{"formula": "Y5Bi4S", "sg": "No. 87", "case": "(110) face, d_slab = 13.6 Å", "xc": "HSE06 hybrid DFT", "work function φ [eV]": 3.74}
{"formula": "In4Bi", "sg": "C2/m", "case": "(001) surface, 5.5 Å film", "xc": "r2SCAN meta-GGA", "work function φ [eV]": 3.85}
{"formula": "IrGaAl4", "sg": "No. 141", "case": "(010) face, d_slab = 8.4 Å", "xc": "r2SCAN meta-GGA", "work function φ [eV]": 4.53}
{"formula": "ScZrZn2", "sg": "No. 225", "case": "(110) face, d_slab = 11.6 Å", "xc": "DFT (PBEsol)", "work function φ [eV]": 3.99}
{"formula": "YAuSi", "sg": "No. 186", "case": "(11-20) face, d_slab = 6.4 Å", "xc": "DFT (PBEsol)", "work function φ [eV]": 4.24}
{"formula": "YMnFeSi2", "sg": "I-4m2", "case": "(100) surface, 5.8 Å film", "xc": "mBEEF", "remark": "doubtful", "work function φ [eV]": 4.11}
{"formula": "Ga", "sg": "No. 63", "case": "(010) face, d_slab = 16.0 Å", "xc": "r2SCAN meta-GGA", "work function φ [eV]": 4.49, "lab value": "Ga (Cmce): work function = 4.35 eV (polycrystal, 273 K, photoemission)"}
{"formula": "Zr2BTe", "sg": "P63/mmc", "case": "(11-20) surface, 9.0 Å film", "xc": "DFT-LDA", "work function φ [eV]": 3.90}
{"formula": "YNbN2", "sg": "No. 62", "case": "(010) face, d_slab = 4.9 Å", "xc": "DFT-LDA", "work function φ [eV]": 2.86}
{"formula": "AgCu3", "sg": "No. 123", "case": "(110) face, d_slab = 9.5 Å", "xc": "BEEF-vdW", "remark": "doubtful", "work function φ [eV]": 4.61}
{"formula": "In2Se", "sg": "No. 63", "case": "(001) face, d_slab = 6.0 Å", "xc": "HSE06 hybrid DFT", "work function φ [eV]": 3.22}
{"formula": "V2Mo", "sg": "I4/mmm", "case": "(110) surface, 6.4 Å film", "xc": "DFT (PBEsol)", "work function φ [eV]": 4.87}